Calculations on Rh on Hf's site in monoclinic HfO2 [P21/c] (net spin 1 μB at charge -4 and 0 μB at charge -5) with HSE06 + one-dimensional multiphonon theory (remark: one charge is never the lowest (negative U); the repulsion is overstated; such values missed their lab check badly, and real capture can be far faster) yield an electron-capture cross section of the -4 charge state at 300 K, direct multiphonon process of 1.5e-23 cm², an electron-capture cross section of the -4 charge state at 450 K, direct multiphonon process of 2.6e-22 cm², an electron capture coefficient C_n at 300 K by direct multiphonon capture, initial charge state -4 of 1.4e-16 cm³/s and an E_a of the electron capture cross section around 300 K, defect initially in charge state -4 of 0.20 eV.
With r2SCAN+rVV10, we obtain for the reaction SiCl2(g) + Cl* → SiCl3* (insertion in a surface bond) at a surface Si atom on chlorine-covered silicon (111) surface (1.15 nm² slab cell) (remark: not checked against measurements) a pre-reaction adsorption energy, negative when bound of -0.28 eV and an E(product) − E(separated reactants) of -0.92 eV.
With RPBE//rev-vdW-DF2, we obtain for hexagonal molybdenum phosphide (remark: not checked against measurements) an enthalpy of formation (from solid Mo and black phosphorus) of -0.66 eV atom⁻¹.
Calculations on a peroxo species hosting self-trapped holes (charge state +2) in amorphous In-Ga-Zn-O (cation composition 2:3:1) (within a few Å of a VBM O site (initial bond lengths: O–Zn 1.92 and 1.94 Å, O–In 2.02 Å), E_F = E_CBM, vs. pristine film) with HISS (remark: a learned potential made the glass; not checked against measurements, and a related check on crystals missed; one site in one model) yield a formation energy in charge state +2 of 4.78 eV.
With LAK on r2SCAN geometries, we obtain for a Ga atom (neighbours O at 1.79, 1.83 and 1.88 Å; nearest metal Zn at 2.91 Å; 1.81 Å from the defect) at an O vacancy (charge +1; the missing O was bonded to 1 In, 1 Ga and 1 Zn; nearest metals Ga at 1.8 Å, In at 2.1 Å, Zn at 2.7 Å, Zn at 3.0 Å and Ga at 3.4 Å) in InGaZnO4 in the amorphous state (remark: a learned potential made the glass; this form is never the stable one in HSE06) a local s spin magnetization inside the PAW sphere of 0.041 electrons, a n_p↑ − n_p↓ within the atomic PAW sphere of 0.057 electrons and an atomic d spin population ρ_d within the PAW radius of 0.015 electrons.
Calculations on the reaction Rh(EtCp)(CO)2(g) → Rh(s) + cyclo[C(CHCH3)CHCHCHCH](g) + 2 CO(g) + 1/2 H2(g) with RPBE//rev-vdW-DF2 (remark: this method missed its lab check, putting depositions too far uphill) yield a reaction energy (electronic) of 2.40 eV, a reaction free energy at 200 °C with each gas at 1 bar of 0.40 eV, a reaction free energy at 300 °C with each gas at 1 bar of 0.04 eV and a reaction free energy at 400 °C with each gas at 1 bar of -0.32 eV.
Calculations on gaseous NbOBr3 (name: tribromooxoniobium) with B2GP-PLYP-D3(BJ)//ωB97X-D3(BJ) (remark: not checked against measurements) yield a vertical IE of 10.81 eV, a first adiabatic ionization energy of 10.66 eV, an electron affinity at the fixed neutral geometry of 1.66 eV, an adiabatic electron affinity of 2.20 eV and a vertical detachment energy of the anion of 2.51 eV.
Calculations on gas-phase fragmentation of the HfCl2I⁻ anion to HfCl2⁻ and atomic iodine with ωB97M-V//ωB97X-D3(BJ) (remark: not checked against measurements; includes a large, rough spin-orbit shift) yield a dissociation energy at 0 K of 3.55 eV.
With r2SCAN-D4/SMD//B3LYP-D4 with no outer waters, we obtain for the aqueous conversion of [Al(C5H9NO2)(OH)(H2O)4]²⁺ (octahedral, singlet, ligand bound by 1 carboxyl O, protonated at amine N) to [Al(C5H8NO2)(H2O)4]²⁺ (octahedral, singlet, ligand bound by 1 amine N and 1 carboxyl O) (balanced by liquid water; ligand, in any protonation state: L-prolinate) (remark: not checked against measurements) a standard Gibbs free energy change at 25 °C of 14.5 kJ mol⁻¹.
Calculations on an isolated neutral Ne–Cr atom pair (lowest state found, referenced to the free atoms) with scalar-relativistic MP2 (remark: not checked against measurements) yield a V(r = 1.5 Å) of 5.502 eV, a V(r = 1.6 Å) of 3.690 eV, a V(r = 1.8 Å) of 1.690 eV, a V(r = 2 Å) of 0.857 eV, a V(r = 2.2 Å) of 0.478 eV and a V(r = 2.4 Å) of 0.283 eV.
Calculations on a free-standing 1.02 nm thick (001) film of TiAl [P4/mmm] (indices of the four-atom cell, 5 atomic layers, both faces Al-terminated) with PBEsol on rescaled r2SCAN geometries (remark: this method missed its lab check on elements' work functions) yield a workfunction ϕ of 4.21 eV.
Calculations on the reaction O-Si(nPr)(OMe)2* + H2O + H2O → O-Si(nPr)(OH)(OMe)* + MeOH + H2O (co-reactant's ligand exchange; following O-H* + Si(nPr)(OMe)3 → O-Si(nPr)(OMe)2* + MeOH; the grafted Si is bonded to one O of the surface) on α-cristobalite SiO2(101) with 4.9 single silanols per nm² (1.63 nm² cell) with transition-state theory on HSE06-D3(BJ)//r2SCAN+rVV10 (remark: r2SCAN+rVV10 missed its lab check on barriers) yield a log10 of the rate constant in s⁻¹ from the adsorbed state at 100 °C of -8.1, a log10 of the rate constant in s⁻¹ from the adsorbed state at 200 °C of -4.0, a log10 of the rate constant in s⁻¹ from the adsorbed state at 300 °C of -1.3 and a log10 of the rate constant in s⁻¹ from the adsorbed state at 400 °C of 0.6.
With RPBE on rescaled rev-vdW-DF2 geometries, we obtain for Hf in place of one Si atom 2.5 Å below the Si-terminated tetragonal WSi2(112) surface (remark: the same calculation in rev-vdW-DF2 missed its lab check on pure metals) a formation energy of substitutional Hf on the Si site (referenced to the elemental solids) of 1.06 eV and an impurity segregation energy, E(this site) − E(same site type 4.4 Å deep) of -0.22 eV.
With PBE0-D3(BJ)//ωB97X-D3(BJ), we obtain for the gas-phase dissociative electron attachment e⁻ + GeMe3(CH2Ph) → GeMe3⁻ + CH2Ph (remark: not checked against measurements) a thermochemical threshold at 0 K of 1.77 eV.
With r2SCAN+rVV10//rev-vdW-DF2, we obtain for CH2NCH(ads) → CH2N(ads) + CH(ads) on Si-terminated t-MoSi2(112) (remark: not checked against measurements; the surface itself rearranges) a reaction energy relative to isolated adsorbed species, without coadsorbate interactions of -0.66 eV.
Calculations on the initial uptake of bis(ethylcyclopentadienyl)ruthenium after the inhibitor (dimethylamino)trimethylsilane (100 Pa; a layer with a one-molecule gap in each cell wherever it stays, which leaves SiOCH with none) on TiN(111), with a full layer of NH in the places of the next N versus methylated amorphous SiO2 (a model of SiOCH), with 2.8 Si-CH3 and 1.4 OH per nm² (gas-phase precursor at a pressure of 10 Pa) with transition-state theory on r2SCAN+rVV10 (no better than guessing on published processes) (remark: this method missed its lab check on sticking probabilities; first steps on ideal surfaces, not a film's selectivity; one patch of a glass that a learned potential made; the slab may have a lower form; this approach missed its lab check on selectivity; uptake on NH-covered TiN may be too low; uptake on SiOCH may be too high) yield a log10 of the uptake rate on NH-covered TiN over that on SiOCH (250 °C) of -6.0 and a log10 of the uptake rate on NH-covered TiN over that on SiOCH (350 °C) of -5.7.
Calculations on the reaction Sn* + 4 F* + 3 SiH4(g) → Sn vacancy + SnH3F(g) + 3 SiH3F(g) at a top Sn atom (originally bonded to 5 O and 1 F) on fluorine-terminated rutile SnO2(110) at 9.3 F nm⁻² (lateral cell area of 1.29 nm²) with ωB97M-V//r2SCAN+rVV10 (remark: r2SCAN+rVV10 missed its lab check on which materials etch; sensitive to the slab's thickness) yield an energy change of the overall reaction per etched atom of 3.40 eV.
With transition-state theory on optB88-vdW//r2SCAN+rVV10 (no better than guessing on published processes), we obtain for the initial uptake of methoxo(methyl)bis(methylcyclopentadienyl)hafnium after the inhibitor butylphosphonic acid (100 Pa; a full layer wherever it stays) on bare Cu(111) versus amorphous SiO2 with 4.1 OH per nm² (precursor at 10 Pa) (remark: r2SCAN+rVV10 missed its lab check on sticking probabilities; first steps on ideal surfaces, not a film's selectivity; one patch of a glass that a learned potential made; the limits are for a further step that takes 1 s or no time; the reference surface relaxed to a lower form; the slab has a lower form; this approach missed its lab check on selectivity; uptake on Cu(111) is rough; uptake on SiO2 is rough) a lower limit of log10 r_uptake(Cu(111)) − log10 r_uptake(SiO2) at 150 °C of -29.7, a lower limit of log10 r_uptake(Cu(111)) − log10 r_uptake(SiO2) at 250 °C of -26.2, a lower limit of log10 r_uptake(Cu(111)) − log10 r_uptake(SiO2) at 350 °C of -23.8, an upper bound of log_10(r_Cu(111)/r_SiO2), r = uptake rate, at 150 °C of -22.1, an upper bound of log_10(r_Cu(111)/r_SiO2), r = uptake rate, at 250 °C of -17.6 and an upper bound of log_10(r_Cu(111)/r_SiO2), r = uptake rate, at 350 °C of -14.5.
Calculations on an O atom (neighbours Zn at 1.94 Å (which has 3 O), Zn at 1.97 Å (4 O), Zn at 1.99 Å (4 O), Zn at 2.00 Å (4 O); 3.18 Å from the defect) at an O vacancy (charge 0; the missing O was bonded to 1 In, 1 Ga and 2 Zn; nearest metals Ga at 1.8 Å, Zn at 1.9 Å, Zn at 2.4 Å, In at 2.5 Å and In at 3.4 Å) in non-crystalline In–Ga–Zn oxide with [In]:[Ga]:[Zn] = 3:1:2 with LAK ΔSCF on r2SCAN geometries (remark: not checked against measurements; a learned potential made the glass) yield a ΔBE(O 1s) relative to the O mean in the defect-free film of 0.21 eV.
Calculations on Me3SiCl on pristine MgO(100) (coverage 0.71 per nm², reacted: split into SiC3H9 (on O) and Cl (on Mg), 1 Si-Cl bond opened) with RPBE-D3//r2SCAN+rVV10 (remark: not checked against measurements; other products may be lower) yield a reactive adsorption energy relative to the gas-phase molecule (negative = exothermic) of -1.17 eV.
With PBEsol, we obtain for P42/nmc tetragonal HfO2, Bi on 6.25% of cation sites, compensating O vacancies on 1.56% of O sites (σ = 0, single SQS configuration, Hf30Bi2O63) (remark: not checked against measurements; the tetragonal cell is distorted, and is tetragonal only on average) a pseudocubic short-axis length of 5.090 angstrom, a median of the three pseudocubic lattice parameters of 5.099 angstrom and a longest edge of the pseudocubic cell of 5.163 angstrom.
Calculations on HfCl4 adsorbed on a full inhibitor layer of aniline (bound by aniline → C6H6N* + H*; 4.5 per nm²), less one molecule per cell, on bare TiSi2 (C54) (001) (lateral cell area: 1.57 nm²) with r2SCAN+rVV10 (remark: not checked against measurements; the slab has a lower form) yield an energy change on adsorption of the intact molecule (negative if bound) of -0.85 eV.
With ωB97M-V//r2SCAN+rVV10, we obtain for the reaction Mg(Me2amd)* + Cl* + H(Me2amd)(g) → Mg(Me2amd)2* + HCl(g) (Me2amd = N,N'-dimethylacetamidinate) at a top Mg atom (originally bonded to 5 Cl) on (10-14) MgCl2 (lateral cell area of 1.56 nm²) (remark: not checked against measurements) a ligand uptake energy (negative = exothermic) of 0.42 eV.
Calculations on HfCl4 adsorbed on a full inhibitor layer of butanethiol (bound by BuSH → C4H9* + S* + ½ H2; 2.7 per nm²), less one molecule per cell, on clean W(110) surface (lateral cell area: 1.48 nm²) with transition-state theory on r2SCAN+rVV10 (remark: not checked against measurements; with estimated vibrations) yield an Arrhenius activation energy of molecular desorption at 250 °C of 2.10 eV, a log10 of the prefactor of molecular desorption in s⁻¹ at 250 °C of 18.3, a log10 of the rate coefficient for molecular desorption in s⁻¹ at 150 °C of -6.7, a log10 of the rate coefficient for molecular desorption in s⁻¹ at 250 °C of -1.9 and a log10 of the rate coefficient for molecular desorption in s⁻¹ at 350 °C of 1.3.
Calculations on Ti(HI)(NH) adsorbed on N/Ti-terminated TiN(100) with RPBE//rev-vdW-DF2 (remark: the same calculation in rev-vdW-DF2 missed its lab check) yield a reaction energy to form it from solid titanium and gaseous HI, NH3 and H2 of 0.71 eV.
Calculations on the Rh cluster of 5 atoms on the hydroxylated α-Al2O3(0001) surface, with 15.3 bridging OH per nm² (best structure from the search, no reaction with the substrate) with rev-vdW-DF2 (remark: the same calculation in r2SCAN+rVV10 missed its lab check) yield an E_b/n relative to isolated adatoms (positive = attractive) of 2.13 eV, an energy to remove one atom from the cluster as an isolated adatom of 3.27 eV, an excess energy per atom relative to the bulk metal of 2.61 eV, a binding energy per atom relative to free atoms (positive = bound) of 3.50 eV and a fragmentation energy into adsorbed clusters of 3 and 2 atoms of 4.09 eV.
With r²SCAN, we obtain for a peroxo species hosting self-trapped holes (charge state +2) in amorphous In-Ga-Zn-O (cation composition 1:3:6) (on atoms within a few Å of an O site at the VBM, initial bond lengths O–Ga 1.87 Å and O–Zn 1.94, 1.95, 2.24 Å) (remark: a learned potential made the glass; not checked against measurements, and a related check on crystals missed; a single hole may be bound too weakly; one site in one model) a transition level ε(1+/2+) measured down from the CBM of 1.58 eV and a transition level ε(1+/2+) measured from the VBM of 0.09 eV.
Calculations on cubic rocksalt (B1) Ga0.75Sc0.25N with 2.08% lanthanum substitution on the cation sublattice (σ = 0, single SQS configuration, Ga35Sc12LaN48) with HSE06 on r2SCAN+rVV10 geometries (remark: not checked against measurements) yield a VBO vs. wurtzite phase, anion-site alignment of 0.73 eV and a conduction band minimum relative to that of the wurtzite phase, anion-aligned of -0.40 eV.
Calculations on cleavage of iodine from surface-bound SiH2I, with SiH2 and I both staying adsorbed, on TaSi2(10-12) terminated by silicon with optB88-vdW//rev-vdW-DF2 (remark: the same calculation in rev-vdW-DF2 missed its lab check) yield a reaction barrier measured from the adsorbed reactant of 0.31 eV.
Calculations on gaseous Te(SiMe3)⁻ (singlet, anion of: (trimethylsilyl)tellurium) with ωB97X-D3(BJ) yield a zero-point vibrational energy of 3.035 eV.
Calculations on AlCl4* → AlCl3* + Cl* on the Al-terminated θ-CuAl2(001) surface with RPBE//rev-vdW-DF2 (remark: this method puts whole depositions too far uphill) yield a reaction energy relative to isolated adsorbed species, without coadsorbate interactions of -0.23 eV.
Calculations on substitutional Cr on the Si site in β-silicon nitride [P6_3/m, no. 176] (charge 0, spin 1, about Cs symmetry, nucleus: N with 2 Si at 1.71 to 1.72 Å and 1 Cr at 1.84 Å, 1.84 Å from the atom with the most spin, mean of 2 alike) with HSE06 yield an a_iso(¹⁴N) of -4.42 MHz, a ¹⁴N dipolar HFCC A_dip (A∥ = A_iso + 2A_dip) of 1.02 MHz, a ¹⁴N quadrupole coupling constant e²qQ/h of -1.71 MHz, a nuclear quadrupole coupling asymmetry η of 0.09, a ∫(ρ↑ − ρ↓) dV over the atom's Voronoi cell of 0.020 electrons and an integrated s spin density inside the atomic PAW sphere of -0.003 electrons.